PBEsol ΔSCF on r2SCAN+rVV10 geometries gives a surface Si atom (bonded to 3 C, and to O of the adsorbate; 0.1 Å below the adsorbate-free surface's top heavy atom) beside intact adsorbed MeOH on 4H-SiC slab with a bare (11-20) face (coverage = 0.93/nm2) (remark: at best metastable, as a reacted form is lower) a binding energy Eb of the silicon 2p3/2 level with respect to the vacuum level of the surface without adsorbates (calibrated to one measured line) of 105.74 eV and a Si 2p3/2 BE shift from the substrate signal of 0.17 eV.
PBEsol ΔSCF on r2SCAN+rVV10 geometries gives a Si atom (bonded to 2 N and 2 C) of intact adsorbed SiMe2(NMe2)2 on clean MgO(100) slab (coverage = 0.71/nm2) (remark: its lab check passed, but had no case like this) a binding energy Eb of the silicon 2p3/2 level with respect to the vacuum level of the surface without adsorbates (calibrated to one measured line) of 106.18 eV.
PBEsol ΔSCF on r2SCAN+rVV10 geometries gives a surface Si atom (bonded to 2 F and 2 O, and to O of the adsorbate; 1.2 Å below the adsorbate-free surface's top heavy atom) beside intact adsorbed MeOH on α-quartz SiO2(0001) with 9.7 F per nm² (coverage = 0.70/nm2) (remark: its lab check passed, but had no case like this) a binding energy Eb of the silicon 2p3/2 level with respect to the vacuum level of the surface without adsorbates (calibrated to one measured line) of 109.81 eV and a Si 2p3/2 BE shift from the substrate signal of 0.41 eV.
r2SCAN ΔSCF on r2SCAN+rVV10 geometries gives a surface Si atom (bonded to 3 Si, and to F of the adsorbate; 1.3 Å below the adsorbate-free surface's top heavy atom) beside reacted XeF2 (split into Xe (with no bond to the surface) and 2 × F (on Si)) on (111) face of silicon whose topmost atoms each carry a single chlorine atom (coverage = 0.87/nm2) (remark: its lab check passed, but had no case like this; other products may be lower) a binding energy Eb of the silicon 2p3/2 level with respect to the vacuum level of the surface without adsorbates (calibrated to one measured line) of 105.82 eV, a Si 2p3/2 BE shift from the substrate signal of 0.75 eV, an initial-state contribution to the substrate-referenced silicon 2p3/2 binding-energy shift of 0.22 eV and a final-state (screening) contribution to the Si 2p3/2 binding energy shift from the substrate line of 0.53 eV.
RPBE ΔSCF on r2SCAN+rVV10 geometries gives a surface Si atom (bonded to 4 Ni and Si, and to C of the adsorbate; level with the adsorbate-free surface's top heavy atom) beside intact adsorbed RuCp2 on clean NiSi(010) slab (Miller indices referred to the Pnma cell with b shortest) (coverage = 0.89/nm2) (remark: its lab check passed, but had no case like this; the thin slab distorts; the surface is metastable, as it has a lower form; partly dissociated, with a bond stretched by over 18%) a Si 2p3/2 core-level binding energy relative to EF (calibrated against one experimental peak) of 99.55 eV and a Si 2p3/2 BE shift from the substrate signal of -0.12 eV.
r2SCAN ΔSCF on r2SCAN+rVV10 geometries gives a surface Si atom (bonded to 3 N, and to C of the adsorbate; 0.2 Å below the adsorbate-free surface's top heavy atom) beside intact adsorbed HfCp(NMe2)3 on bare β-Si3N4(0001) (coverage 0.67 per nm²) (remark: its lab check passed, but had no case like this; the surface is metastable, as it has a lower form; partly dissociated, with a bond stretched by over 18%; at best metastable, as a reacted form is lower) a binding energy Eb of the silicon 2p3/2 level with respect to the vacuum level of the surface without adsorbates (calibrated to one measured line) of 106.71 eV, a Si 2p3/2 BE shift from the substrate signal of -0.10 eV, an initial-state contribution to the substrate-referenced silicon 2p3/2 binding-energy shift of 0.07 eV and a final-state (screening) contribution to the Si 2p3/2 binding energy shift from the substrate line of -0.17 eV.
HSE06 ΔSCF on r2SCAN+rVV10 geometries gives a Si atom (bonded to 3 H and N, and to O of the surface) of intact adsorbed trisilylamine on hydroxylated anatase TiO2(001) at a terminal OH coverage of 4.7 nm⁻² (coverage = 0.78/nm2) (remark: its lab check passed, but had no case like this; the real surface's full reconstruction is left out) a binding energy Eb of the silicon 2p3/2 level with respect to the vacuum level of the surface without adsorbates (calibrated to one measured line) of 106.74 eV.
r2SCAN ΔSCF on r2SCAN+rVV10 geometries predicts that a Si atom (in Cl2Si; bonded to 2 Cl, and to 2 O of the surface) of the adsorbed product of the step O-H* + O-SiCl3* → (O)2SiCl2* + HCl (earlier: SiCl4 binds at O-H and loses Cl as HCl) on non-crystalline InGaZnO4 carrying 6.9 OH per nm² of surface (coverage = 0.86/nm2) (remark: its lab check passed, but had no case like this; one small patch, and a learned potential made the glass; the surface is metastable, as it has a lower form; the product may have lower forms) has a binding energy Eb of the silicon 2p3/2 level with respect to the vacuum level of the surface without adsorbates (calibrated to one measured line) of 107.44 eV.
HSE06 ΔSCF on r2SCAN+rVV10 geometries gives a Si atom (bonded to O and 3 C) of intact adsorbed SiMe3(OMe) on clean monoclinic ZrO2(-111) surface (coverage = 0.75/nm2) (remark: its lab check passed, but had no case like this; at best metastable, as a reacted form is lower) a binding energy Eb of the silicon 2p3/2 level with respect to the vacuum level of the surface without adsorbates (calibrated to one measured line) of 106.71 eV.
r2SCAN ΔSCF on r2SCAN+rVV10 geometries gives a Si atom (in C4H13N2Si; bonded to H and 2 N, and to O of the surface) of the adsorbed product of the step O-H* + SiH(NMe2)3 → O-SiH(NMe2)2* + HNMe2 on surface-hydroxylated bixbyite-structured In2O3(111) bearing 3.4 bridge-bonded OH per nm² (coverage = 0.56/nm2) (remark: its lab check passed, but had no case like this; the product may have lower forms) a binding energy Eb of the silicon 2p3/2 level with respect to the vacuum level of the surface without adsorbates (calibrated to one measured line) of 105.70 eV.
HSE06 ΔSCF on r2SCAN+rVV10 geometries gives a Si atom (in Cl3Si; bonded to 3 Cl, and to P of the surface) of the adsorbed product of the step Si2Cl6 → SiCl3* + SiCl3* (SiCl3 = trichlorosilyl) on bare InP(110) (coverage 0.68 per nm²) (remark: its lab check passed, but had no case like this; the product may have lower forms) a binding energy Eb of the silicon 2p3/2 level with respect to the vacuum level of the surface without adsorbates (calibrated to one measured line) of 108.01 eV.
HSE06 ΔSCF on r2SCAN+rVV10 geometries gives a surface Si atom (bonded to Si and 2 Ge, and to In of the adsorbate; 1.9 Å below the adsorbate-free surface's top heavy atom) beside reacted InMe3 (split into CH3ClIn (with Cl from the slab, on Si) and C2H6 (with no bond to the surface)) on Si0.5Ge0.5(100)-(2×1) with the dangling bond of every dimer atom saturated by one Cl (coverage = 0.82/nm2) (remark: its lab check passed, but had no case like this; one random arrangement of the alloy; other products may be lower) a binding energy Eb of the silicon 2p3/2 level with respect to the vacuum level of the surface without adsorbates (calibrated to one measured line) of 105.24 eV and a Si 2p3/2 BE shift from the substrate signal of -0.19 eV.